First-principles data

Crystal  Space group  System  Method  Remark  Result  experimental value
Mo3Rh5  Amm2  neutral Rh vacancy (site 3 of 3), 32-atom cell  r2SCAN+rVV10  -  N(E) within ~0.4 eV of EF 0.797 states/eV per atom  -
Y8Ge5Te  I-4  neutral C interstitial, 28-atom cell, from the pure elements  rev-vdW-DF2  doubtful: it includes the strain energy of another functional's geometry  E_f 0.9 eV  -
WNb2Si3Ge3  No. 5  -  r2SCAN+SOC  -  N(E) within ~0.4 eV of EF 0.295 states/eV per atom; energy of mixing ΔE_mix (reference states: Nb2WSi6 and Nb2WGe6, both in space group C222) 27.82 meV atom⁻¹  -
(001) Ru2SrGe2 surface  No. 70  9.7 Å thick film  DFT-PBEsol  -  γ_surf 2.2 J m⁻²  -
CrB-type ScSi  Cmcm  (100) surface, 9.9 Å film  DFT-HSE06  -  calculated energy gap 0.0 eV  bulk ScSi (Cmcm): band gap 0 eV (metallic, no gap)
CdAg2SiSSe3  No. 8  -  PET-OMat-S (machine-learned potential)  without LO-TO splitting  maximum zone-center phonon frequency (no LO-TO splitting) 447 1/cm  -
NbZr3HfN5  No. 107  -  r2SCAN+D3(BJ)  -  formation energy from the elements -1.8 eV/atom  -
post-perovskite MgSiO3  -  Si-site Pb, dopant: Pb, 16.7%  DFT-HSE06  -  calculated widest DOS gap near the Fermi level EF 4.316 eV; calculated E_LUMO − E_HOMO 4.316 eV  undoped MgSiO3 (enstatite, Pbca): band gap 8.8 eV (300 K, normal-incidence specular reflectance)
(100) AlIn4N5 surface  No. 119  5.1 Å thick film  HSE12  doubtful: the cells may differ in a second way, such as a distortion that only some of them made, so their differences needn't come from the stated change  ionization energy 5.8 eV  -
Zn8SeTe7  Pmm2  -  M08-SO  -  median optical transition energy 6.882 eV  -
Sn2GaPtBa  No. 107  Ba-site Eu, substitution level 1/5  PBEsol+SOC  -  N(E) within ~0.4 eV of EF 0.536 states/eV per atom; net spin magnetisation per cell 6.742 Bohr magnetons; highest spin moment of any atom 6.503 Bohr magnetons; maximum magnitude of the site-projected orbital moment 0.391 Bohr magnetons  -
Al7P6As  No. 44  neutral vacant Al site (site 2 of 4), 28-atom supercell, referenced to the pure elements  SevenNet-0 (machine-learned potential)  -  E_f 3.5 eV  -
(001) Cu2Co surface  No. 139  16.5 Å thick film  MEAM (force field)  -  γ_surf 1.4 J m⁻²  -
(110) Cr4Mo3 surface  No. 139  6.3 Å thick film  DFT-PBEsol  -  γ_surf 3.2 J m⁻²  -
HfZr3MoC5  R3m  F substituting for C (site 3 of 5), 1 in 15  DFT-HSE06  -  energy of substitution -3.4 eV  -
(100) Zn2Hg2MgSe5 surface  No. 119  6.2 Å thick film  DFT-r2SCAN  -  CBM depth below vacuum 4.1 eV  -